{"formula": "Mo1 Ni1 Si2", "sg": "P4/nmm", "xc": "r2SCAN", "density of states within about 0.2 eV of the Fermi level [states/eV per atom]": 0.223}
{"formula": "V3 W1", "sg": "Fm3̄m", "xc": "r2SCAN", "remark": "without LO-TO splitting", "highest zone-center phonon frequency [cm⁻¹]": 285}